Computed values

crystal; symmetry; system; method; WF [eV]
Nb₂TiB₄(001) surface; Immm, orthorhombic; -; GGA-PBEsol; 4.13
Hf2V3Co; R-3m; (11-20) surface, no spin; r²SCAN; 3.82
Pd₅Sr(112̄0) surface; P6/mmm, hexagonal; -; LDA; 4.43
Ag₂GeTe₃(010) surface; Imm2, orthorhombic; -; r²SCAN+rVV10; 4.94
A15 Ta₃Sb(100) surface; -; -; r²SCAN; 3.85
Sc6Pt5Ag; Immm; (112) surface; r²SCAN; 3.41
AgHf₂(001) surface; I4/mmm, tetragonal; -; r²SCAN; 4.18
CaTiPd6; P4/mmm; (110) surface; r²SCAN; 3.95
sigma-phase IrNb₂(001) surface; -; -; r²SCAN+rVV10; 4.11
GaV₅C₂(011) surface; Immm, orthorhombic; -; r²SCAN; 3.93
1T-rhodium ditelluride(0001) surface; -; -; r²SCAN+D4; 5.17
CuPd5Se8; C2/m; (51-2) surface; r²SCAN; 5.42